First-principles data

Formula & Symmetry & Case & Theory & Remark & Result \\
\hline
Ni$_{3}$Al (trinickel aluminide) & #221 & Br diffusing interstitially, kick-out path (Br onto the Ni site, Ni ejected), highest saddle for diffusion in 3D, Br bonded to 5 Ni and 2 Al, with off-lattice host Ni & r2SCAN & run without spin, though r2SCAN would give the crystal moments & vibrational quantum of Br for the lower of two modes orthogonal to the reaction coordinate (rigid host) 28 meV; higher Br vibrational frequency ħω normal to the jump path in a rigid host lattice 35 meV \\
TaN & P-62m & Br trapped at a vacancy of N, Br next to 5 Ta and 6 N & r2SCAN & - & Br vibrational energy ħω (lowest of three modes, frozen host lattice) 34 meV; second-lowest of the three local vibrational mode energies of Br (host atoms fixed) 37 meV; vibrational quantum hν of Br in a rigid host (stiffest of three modes) 41 meV \\
Ti2N & P42/mnm & Br trapped at a vacancy of Ti, Br next to 4 N and 5 Ti & r2SCAN & - & Br vibrational energy ħω (lowest of three modes, frozen host lattice) 19 meV; second-lowest of the three local vibrational mode energies of Br (host atoms fixed) 24 meV; vibrational quantum hν of Br in a rigid host (stiffest of three modes) 32 meV \\